Calculated properties

r2SCAN+rVV10 gives Fm-3m Rb2O(111) on P63/mmc MoSe2(0001) an interfacial work of separation of 0.356 J/m², a minimum atom–atom distance between film and substrate of 3.41 angstrom and an interface dipole barrier of -2.55 eV.
r2SCAN+rVV10 predicts that the K (100) (Im-3m)/MgO (100) (Fm-3m) interface (remark: this method failed a lab check: work of separation) has an interfacial work of separation of 0.200 J/m².